Calculated properties

Within DFT (r2SCAN), ZnTe (F-43m) with N on 6.25% of the Te sites (1.1×10²¹ cm⁻³) (periodic array of neutral dopants, at the undoped r2SCAN+rVV10 lattice) (remark: not checked against measurements) is found to have a mean Δa/a0 (free cell) of -1.655 %, a lattice strain Δa/a0 normalised by the number of dopant atoms per unit volume of -14.89 Å3 and a calculated bandgap variation arising from impurity-induced lattice strain alone of 0.254 eV.
Within DFT (r2SCAN), AlP (F-43m) with Be on 6.25% of the Al sites (1.5×10²¹ cm⁻³) (periodic array of neutral dopants, at the undoped r2SCAN lattice) (remark: not checked against measurements) is found to have a mean Δa/a0 (free cell) of -0.500 %, a lattice strain Δa/a0 normalised by the number of dopant atoms per unit volume of -3.29 Å3 and a calculated bandgap variation arising from impurity-induced lattice strain alone of -0.027 eV.